## diamond cubic Si [Fd$\bar{3}$m], Sb on a lattice site paired with an interstitial C atom, charge 0, spin 1/2, about Cs symmetry, nucleus: Si with 4 Si at 2.33 to 2.36 Å, 3.71 Å from the atom with the most spin, mean of 2 alike
HSE06 results
remark: the isotropic part lacks core polarization
isotropic part of the ²⁹Si hyperfine tensor: -23.2 MHz
²⁹Si dipolar hyperfine coupling T (A∥ = a$_{iso}$ + 2T): -3.01 MHz